Relaxed structures from a DFT study of these cases:
- the Mn-O pair (Mn on Mo's site and interstitial O) in Mo (Im-3m); 108-site supercell
- Mn on Mo's site in Mo (Im-3m); 108-site supercell
- interstitial O in Mo (Im-3m); 108-site supercell

They can include metastable forms, forms that only their symmetry keeps from distorting, and reference structures, such as a clean host or a free molecule. Many lattices were held, and may come from another functional. Learned potentials proposed many of the starting structures, and made any amorphous part.

A supercell with Mn in place of Mo and interstitial O (1 Mn, 107 Mo and 1 O atoms, net moment 3.7 μB), relaxed in r2SCAN:
109
Lattice="0 -9.4647 -9.4647 9.4647 -9.4647 0 -9.4647 -9.4647 0" pbc="T T T"
Mo 3.147 -25.236 -9.463
Mo 3.163 -15.771 -9.463
O -1.577 -25.134 -7.887
Mo 1.571 -23.631 -7.887
Mn -1.577 -23.256 -7.887
Mo -4.738 -20.491 -7.887
Mo -1.577 -20.473 -7.887
Mo 1.583 -20.491 -7.887
Mo 4.728 -20.524 -7.887
Mo 7.887 -17.641 -7.887
Mo -7.885 -17.366 -7.887
Mo 4.73 -17.366 -7.887
Mo -4.737 -17.347 -7.887
Mo -1.577 -17.346 -7.887
Mo 1.582 -17.347 -7.887
Mo -4.742 -14.205 -7.887
Mo -1.577 -14.226 -7.887
Mo 1.587 -14.205 -7.887
Mo 4.738 -14.166 -7.887
Mo -1.577 -11.138 -7.887
Mo 1.581 -11.059 -7.887
Mo 0 -25.22 -6.309
Mo 0.035 -22.037 -6.275
Mo -6.309 -18.925 -6.31
Mo -3.157 -18.91 -6.308
Mo 0.002 -18.91 -6.308
Mo 3.154 -18.925 -6.31
Mo -6.318 -15.771 -6.311
Mo -3.158 -15.772 -6.306
Mo 0.003 -15.772 -6.306
Mo 3.163 -15.771 -6.311
Mo 6.309 -15.756 -6.309
Mo -6.304 -12.616 -6.307
Mo -3.158 -12.636 -6.307
Mo 0.003 -12.636 -6.307
Mo 3.149 -12.616 -6.307
Mo 6.275 -12.573 -6.275
Mo -3.166 -9.497 -6.298
Mo 0.011 -9.497 -6.298
Mo -1.577 -20.491 -4.726
Mo 1.582 -20.501 -4.728
Mo -4.74 -17.351 -4.725
Mo 1.585 -17.351 -4.725
Mo -1.577 -17.347 -4.727
Mo 4.74 -17.34 -4.74
Mo -7.893 -14.203 -4.738
Mo -4.739 -14.201 -4.726
Mo -1.577 -14.205 -4.723
Mo 1.584 -14.201 -4.726
Mo 4.738 -14.203 -4.738
Mo 7.887 -14.166 -4.738
Mo -1.577 -11.059 -4.728
Mo -4.741 -11.043 -4.724
Mo 1.586 -11.043 -4.724
Mo 4.728 -11.037 -4.728
Mo -1.577 -7.901 -4.73
Mo 1.569 -7.875 -4.74
Mo -3.155 -18.925 -3.156
Mo 0 -18.925 -3.156
Mo 3.155 -18.925 -3.155
Mo -6.31 -15.767 -3.155
Mo 3.155 -15.767 -3.155
Mo 6.311 -15.771 -3.163
Mo -6.31 -12.612 -3.155
Mo -3.158 -12.616 -3.161
Mo 0.003 -12.616 -3.161
Mo 3.155 -12.612 -3.155
Mo -3.155 -9.46 -3.154
Mo 0 -9.46 -3.154
Mo 3.155 -9.46 -3.155
Mo -0.002 -6.307 -3.163
Mo -3.153 -15.771 -3.147
Mo -0.002 -15.771 -3.147
Mo 6.307 -12.616 -3.149
Mo 0.003 -3.151 -3.149
Mo -1.577 -17.366 -1.58
Mo 1.569 -17.34 -1.569
Mo -4.727 -14.203 -1.572
Mo -1.577 -14.166 -1.571
Mo 1.572 -14.203 -1.572
Mo 4.726 -14.201 -1.584
Mo 7.887 -11.059 -1.581
Mo -7.879 -11.043 -1.586
Mo -4.737 -11.037 -1.582
Mo -1.577 -11.026 -1.583
Mo 1.582 -11.037 -1.582
Mo 4.724 -11.043 -1.586
Mo -4.74 -7.886 -1.585
Mo -1.577 -7.882 -1.582
Mo 1.585 -7.886 -1.585
Mo 4.74 -7.875 -1.569
Mo -1.577 -4.74 -1.587
Mo 1.584 -4.736 -1.584
Mo -3.155 -15.756 0
Mo 0 -15.756 0
Mo -3.19 -12.573 -0.035
Mo 0.035 -12.573 -0.035
Mo 3.161 -12.616 -0.003
Mo -6.309 -9.46 0
Mo 3.154 -9.46 0
Mo 6.298 -9.497 -0.011
Mo -3.157 -9.445 -0.002
Mo 0.002 -9.445 -0.002
Mo -3.158 -6.307 -0.003
Mo 0.003 -6.307 -0.003
Mo -3.158 -3.172 -0.003
Mo 0.003 -3.172 -0.003
Mo 3.149 -3.151 -0.003
Mo 0.011 -0.032 -0.011

A supercell with Mn in place of Mo and interstitial O (1 Mn, 107 Mo and 1 O atoms, net moment 3.4 μB), relaxed in r2SCAN:
109
Lattice="0 -9.4647 -9.4647 9.4647 -9.4647 0 -9.4647 -9.4647 0" pbc="T T T"
Mo -3.152 -15.775 -9.458
O 1.204 -25.229 -7.887
Mn -1.614 -23.632 -7.887
Mo 1.613 -23.335 -7.887
Mo -4.724 -20.526 -7.887
Mo -1.58 -20.524 -7.887
Mo 4.739 -20.489 -7.887
Mo 1.58 -20.4 -7.887
Mo -7.839 -17.661 -7.887
Mo -4.732 -17.36 -7.887
Mo -1.58 -17.356 -7.887
Mo 7.851 -17.361 -7.887
Mo 1.576 -17.326 -7.887
Mo 4.733 -17.347 -7.887
Mo -4.737 -14.19 -7.887
Mo -1.58 -14.205 -7.887
Mo 1.585 -14.223 -7.887
Mo 4.771 -14.206 -7.887
Mo -1.58 -11.058 -7.887
Mo 1.581 -11.143 -7.887
Mo 0.005 -22.042 -6.289
Mo 3.176 -22.032 -6.296
Mo -3.154 -18.928 -6.307
Mo -0.005 -18.909 -6.307
Mo 3.158 -18.905 -6.307
Mo -6.272 -15.774 -6.276
Mo -3.152 -15.775 -6.316
Mo -0.002 -15.774 -6.309
Mo 3.155 -15.772 -6.307
Mo 6.299 -15.788 -6.294
Mo -3.153 -12.62 -6.308
Mo -0.003 -12.638 -6.306
Mo 3.158 -12.641 -6.306
Mo 6.298 -12.609 -6.295
Mo -3.156 -9.468 -6.307
Mo -0.008 -9.495 -6.299
Mo 3.174 -9.515 -6.298
Mo -0.037 -6.317 -6.257
Mo 7.88 -14.195 -4.759
Mo -1.582 -20.503 -4.727
Mo 1.575 -20.489 -4.728
Mo -4.741 -17.346 -4.736
Mo -1.584 -17.35 -4.727
Mo 1.575 -17.346 -4.727
Mo 4.735 -17.347 -4.727
Mo -7.885 -14.181 -4.728
Mo -4.739 -14.206 -4.738
Mo -1.584 -14.201 -4.721
Mo 1.576 -14.202 -4.728
Mo 4.735 -14.199 -4.725
Mo 1.577 -11.057 -4.727
Mo -4.726 -11.036 -4.722
Mo -1.581 -11.048 -4.727
Mo 4.74 -11.048 -4.726
Mo -1.584 -7.891 -4.727
Mo 1.576 -7.898 -4.731
Mo -0.007 -18.929 -3.155
Mo 3.153 -18.927 -3.154
Mo -3.157 -15.774 -3.159
Mo -0.003 -15.774 -3.155
Mo 3.148 -15.771 -3.159
Mo -6.31 -12.622 -3.155
Mo -3.158 -12.616 -3.16
Mo -0.004 -12.621 -3.155
Mo 3.155 -12.622 -3.155
Mo -3.157 -9.469 -3.154
Mo -0.007 -9.464 -3.155
Mo 3.153 -9.462 -3.156
Mo 6.308 -9.469 -3.155
Mo -3.157 -6.309 -3.15
Mo -0.003 -6.309 -3.155
Mo 3.148 -6.306 -3.151
Mo -0.004 -3.157 -3.154
Mo 6.307 -12.616 -3.15
Mo -1.584 -17.355 -1.583
Mo 1.576 -17.363 -1.579
Mo -4.73 -14.199 -1.585
Mo -1.584 -14.195 -1.551
Mo 1.58 -14.181 -1.582
Mo 4.726 -14.206 -1.572
Mo -7.887 -11.057 -1.583
Mo -4.724 -11.048 -1.584
Mo -1.582 -11.038 -1.583
Mo 1.575 -11.024 -1.582
Mo 4.739 -11.036 -1.588
Mo 7.883 -11.048 -1.583
Mo -4.741 -7.881 -1.574
Mo -1.584 -7.885 -1.582
Mo 1.575 -7.882 -1.583
Mo 4.735 -7.882 -1.583
Mo -1.584 -4.736 -1.589
Mo 1.576 -4.737 -1.582
Mo -0.037 -15.782 -0.053
Mo -3.166 -12.609 -0.014
Mo 0.005 -12.577 -0.021
Mo 3.176 -12.567 -0.014
Mo -6.29 -9.515 -0.011
Mo -3.154 -9.463 -0.002
Mo 6.308 -9.468 -0.003
Mo -0.005 -9.444 -0.003
Mo 3.158 -9.441 -0.002
Mo -6.272 -6.309 -0.033
Mo -0.002 -6.309 -0.001
Mo 3.155 -6.308 -0.002
Mo 6.299 -6.323 -0.015
Mo -3.153 -3.155 -0.001
Mo -0.003 -3.174 -0.004
Mo 3.158 -3.176 -0.004
Mo -0.008 -0.031 -0.011

A supercell with Mn in place of Mo and interstitial O (1 Mn, 107 Mo and 1 O atoms, net moment 3 μB), relaxed in r2SCAN:
109
Lattice="0 -9.4647 -9.4647 9.4647 -9.4647 0 -9.4647 -9.4647 0" pbc="T T T"
Mo 0.012 -22.079 -9.451
Mo 6.304 -15.786 -9.451
Mo -3.153 -18.927 -9.445
Mo 3.153 -12.621 -9.445
Mo -3.178 -22.061 -9.091
Mo 1.542 -23.665 -7.887
Mo 1.578 -20.504 -7.888
Mo 4.727 -20.501 -7.912
Mo -7.887 -17.352 -7.882
Mo -4.737 -17.351 -7.887
Mo -1.574 -17.359 -7.888
Mo 1.577 -17.352 -7.882
Mo 4.729 -17.353 -7.888
Mo 7.891 -17.316 -7.887
Mo -4.747 -14.201 -7.911
Mo -1.573 -14.202 -7.913
Mo 1.584 -14.201 -7.888
Mo -1.573 -11.027 -7.911
Mo 1.577 -11.037 -7.887
Mn -1.547 -23.692 -7.834
Mo -4.75 -20.489 -7.839
Mo -1.56 -20.518 -7.833
Mo 4.744 -14.214 -7.833
Mo -3.155 -12.62 -6.436
Mo 0.015 -22.076 -6.28
Mo 3.149 -22.085 -6.333
Mo -3.155 -18.921 -6.287
Mo 0.008 -18.92 -6.305
Mo 3.147 -18.921 -6.317
Mo 6.31 -18.924 -6.333
Mo -6.317 -15.781 -6.315
Mo -3.155 -15.781 -6.333
Mo 0.007 -15.781 -6.315
Mo 3.145 -15.782 -6.305
Mo 6.302 -15.79 -6.28
Mo 0.007 -12.62 -6.333
Mo 3.147 -12.62 -6.287
Mo 0.007 -9.458 -6.315
Mo 3.146 -9.455 -6.303
Mo 0.017 -6.327 -6.293
Mo 6.306 -12.616 -6.186
Mo -4.746 -14.209 -4.78
Mo -1.565 -14.209 -4.773
Mo -4.748 -11.027 -4.782
Mo -1.565 -11.028 -4.78
Mo -1.571 -20.502 -4.707
Mo 1.578 -20.506 -4.731
Mo -4.736 -17.352 -4.73
Mo -1.574 -17.352 -4.731
Mo 1.579 -17.354 -4.734
Mo 4.731 -17.352 -4.731
Mo -7.888 -14.201 -4.731
Mo 1.578 -14.201 -4.731
Mo 4.728 -14.204 -4.707
Mo 7.892 -14.202 -4.742
Mo 1.578 -11.038 -4.73
Mo 4.728 -11.038 -4.707
Mo -1.573 -7.887 -4.731
Mo 1.578 -7.888 -4.736
Mo -3.159 -12.616 -3.513
Mo 0.006 -18.923 -3.151
Mo -3.153 -15.78 -3.177
Mo 3.149 -15.781 -3.151
Mo -6.312 -12.622 -3.174
Mo 0.005 -12.621 -3.177
Mo -3.152 -9.462 -3.174
Mo 3.148 -9.458 -3.15
Mo 0.007 -6.317 -3.152
Mo -3.151 -18.923 -3.148
Mo -6.302 -15.766 -3.145
Mo -0.005 -15.77 -3.148
Mo 3.149 -12.623 -3.148
Mo 6.311 -12.621 -3.128
Mo -6.301 -9.474 -3.144
Mo -0.008 -9.472 -3.145
Mo -3.153 -6.317 -3.147
Mo 0.007 -3.156 -3.147
Mo 1.577 -17.352 -1.575
Mo -1.579 -17.348 -1.578
Mo -4.743 -14.214 -1.575
Mo 1.574 -14.195 -1.578
Mo 4.729 -14.201 -1.578
O -3.122 -12.653 -1.569
Mo -7.88 -11.044 -1.578
Mo -4.74 -11.035 -1.571
Mo -1.561 -11.031 -1.575
Mo 1.572 -11.047 -1.576
Mo 4.727 -11.037 -1.579
Mo 7.891 -11.039 -1.578
Mo -4.73 -7.894 -1.578
Mo -1.581 -7.893 -1.576
Mo 1.579 -7.888 -1.577
Mo 4.737 -7.882 -1.576
Mo -1.574 -4.736 -1.586
Mo 1.583 -4.729 -1.576
Mo -1.559 -14.215 -1.542
Mo 0.007 -18.922 -0.003
Mo 0.001 -15.776 -0.017
Mo 3.148 -15.781 -0.003
Mo 3.148 -12.62 -0.008
Mo 6.31 -12.62 -0.034
Mo -6.305 -9.47 -0.008
Mo -0.006 -9.471 -0.01
Mo 3.147 -9.457 -0.002
Mo 6.31 -9.458 -0.008
Mo -3.155 -6.317 -0.008
Mo 0.008 -6.318 -0.005
Mo 3.161 -6.304 -0.01
Mo 0.007 -3.155 -0.008
